optB88-vdW//rev-vdW-DF2 run on CH2CHCHC adsorbed on the Ru (0001) facet (remark: the same calculation in rev-vdW-DF2 missed its lab check) finished: energy of formation from CH4(g) and H2(g) = 2.96 eV
rev-vdW-DF2 run on adsorbed Si atom on C-precovered Mo(110), C precoverage 12.5 × 10¹⁴ cm⁻², A = 1.12 nm² (remark: this method missed its lab check on clean surfaces; the surface itself rearranges; the layer rearranges into a lower form than its reference; the layer has a lower arrangement that the search missed; may include a further rebuilding of the surface) finished: energy of formation from SiH4(g) and H2(g) = -1.83 eV, ΔE_ads relative to the clean surface (positive = weaker adsorption) = -0.68 eV
DD-PBE0 run on +2 charged peroxide defect (self-trapped holes) in amorphous InGaZnO4, in the few-Å vicinity of a VBM O atom, initially threefold coordinated (Zn 1.91 Å, In 2.04 Å, In 2.10 Å), electron chemical potential at the CBM, w.r.t. the pristine film (remark: a learned potential made the glass; not checked against measurements, and a related check on crystals missed; one site in one model) finished: charged-state formation energy (q = +2) = 3.94 eV
rev-vdW-DF2 run on CHCHCHC adsorbed on Rh(111) precovered with 4.0 N per nm², 1.01 nm² cell (remark: this method missed its lab check on clean surfaces; the layer rearranges into a higher form than its reference, and a lower one may exist) finished: energy of formation from CH4(g) and H2(g) = 4.30 eV, ΔE_ads relative to the clean surface (positive = weaker adsorption) = 0.61 eV
r²SCAN+rVV10//rev-vdW-DF2 run on SiFCH3 on the Co/Si-terminated (100) surface of CoSi (remark: the same calculation in rev-vdW-DF2 missed its lab check; the slab's lower magnetic state isn't used) finished: formation energy ΔEf with respect to gaseous CH4, SiH4, HF and H2 = -1.82 eV
RPBE//rev-vdW-DF2 run on cyclic CH2CH2CHCHCH adsorbed on the Ir(211) surface (remark: the same calculation in rev-vdW-DF2 missed its lab check) finished: energy of formation from CH4(g) and H2(g) = 4.44 eV
DD-PBE0 run on N_O in a-Ga2O3, O site, pre-defect bonds to Ga of 1.82/1.87/2.16 Å, EF = EC, vs. ½N2 and ½O2 (remark: a learned potential made the glass; not checked against measurements, and a related check on crystals missed; one site in one model) finished: charged-state formation energy (q = +1) = 6.69 eV, charged-state formation energy (q = -1) = 2.40 eV
r²SCAN+rVV10//rev-vdW-DF2 run on SiH3SiH2 adsorbed on the CO-precovered Si-terminated CoSi2(111) surface (3.6 CO/nm²), A = 1.12 nm² (remark: the same calculation in rev-vdW-DF2 missed its lab check on clean surfaces) finished: energy of formation from SiH4(g) and H2(g) = -0.77 eV